Computed values

TaRhCoZn (F-43m, cubic)
functional: rMS-RPBEl
calculated band-gap energy: 0.00 eV

Re3S5Se (P3m1, trigonal)
functional: optB86b-vdW+SOC
calculated band-gap energy: 0.00 eV

C10H15N3O8 (P1, triclinic)
functional: HSE06+D3
calculated band-gap energy: 5.93 eV

V3InN (Cmcm, orthorhombic)
functional: DFT (r2SCAN)
calculated band-gap energy: 0.00 eV